formula	symmetry	method	remark	result
ZnCd2HgS4	P-42m	rev-vdW-DF2	-	hole mass (harmonic mean over directions) 0.212 m_e; highest zone-centre vibration of the computed cell 287.5 cm⁻¹; energy of mixing from Cd3HgS4 and Zn3HgS4 in the P-43m structure 3.612 meV/atom
LaMg2O6Ta	#148	DFT-LDA	doubtful	hole mass (harmonic mean over directions) 2.554 m_e